According to AM05, rhombohedral perovskite mercury titanate in R-3c (+2% axial strain in the [1-100] direction) has an electron effective mass of 0.43 mₑ.